First-principles data

tetragonal RuW (No. 129) | PBEsol | N(E) within ~0.2 eV of EF 1.041 states/eV per atom
rhombohedral Ti2Se3 (No. 167), (0001) plane strained biaxially by +0.5% | BLYP | N(E) within ~0.2 eV of EF 0.746 states/eV per atom
tetragonal PbZnAg2Te4 (No. 121), pressurized to 3 GPa | HSE06 | N(E) within ~0.2 eV of EF 0.074 states/eV per atom
cubic InPt2Y (No. 225) | WC | N(E) within ~0.2 eV of EF 0.449 states/eV per atom | ⟨vF⟩ 8.342 10⁵ m/s
tetragonal FeCeGe3 (No. 107), pressurized to 7.5 GPa | r2SCAN (remark: doubtful: the average over energy may be far from the value at the Fermi level itself, and can even change the other way) | N(E) within ~0.2 eV of EF 0.731 states/eV per atom
tetragonal PdSrGe3 (No. 107) | r2SCAN+rVV10 | N(E) within ~0.2 eV of EF 0.358 states/eV per atom
cubic AlTe (aluminum monotelluride) (No. 225), +1.5% uniaxial deformation along [001], cell otherwise fixed | HSE06 | N(E) within ~0.2 eV of EF 0.419 states/eV per atom | ⟨vF⟩ 10.02 10⁵ m/s | elastic strain energy 1.888 meV atom⁻¹ | axial stress under uniaxial loading (tensile positive) 1.217 GPa
tetragonal ZnIr3 (No. 139) | HSE06 | N(E) within ~0.2 eV of EF 0.416 states/eV per atom | ⟨vF⟩ 5.815 10⁵ m/s | VRH shear modulus G 143.1 GPa | modulus of elasticity (Hill average) 371.6 GPa | elastic constant C11 437.5 GPa | elastic constant C12 244.7 GPa
trigonal AuGeP (No. 156) | optB86b-vdW | N(E) within ~0.2 eV of EF 0.410 states/eV per atom | ⟨vF⟩ 9.740 10⁵ m/s
hexagonal VNbTaN3 (No. 174) | LDA | N(E) within ~0.2 eV of EF 0.259 states/eV per atom
tetragonal Zn2AuZr3 (No. 123) | HSE06 | N(E) within ~0.2 eV of EF 0.489 states/eV per atom
HfSi4C3Ge2 (Cm) | HSE12 | N(E) within ~0.2 eV of EF 0.135 states/eV per atom